LaMgNi2Zn2 (P-3m1) by r2SCAN meta-GGA → Re εr at 633 nm wavelength -10, imaginary part of the dielectric constant at a wavelength of 633 nm 18
cubic HfNi4Al (F-43m) by r2SCAN meta-GGA → Re εr at 633 nm wavelength -1.3, imaginary part of the dielectric constant at a wavelength of 633 nm 19
monoclinic Pd2IrTe6 (C2/m) by r2SCAN+rVV10 → Re εr at 633 nm wavelength -2.1, imaginary part of the dielectric constant at a wavelength of 633 nm 17
tetragonal La2RhAgC (P4/mmm) by r2SCAN meta-GGA → Re εr at 633 nm wavelength -1.9, imaginary part of the dielectric constant at a wavelength of 633 nm 18